With RPBE, we obtain for tetragonal CoNi₂Si₆ (I4/mmm, no. 139) a DOS near EF (about ±0.2 eV) of 0.170 states/eV per atom.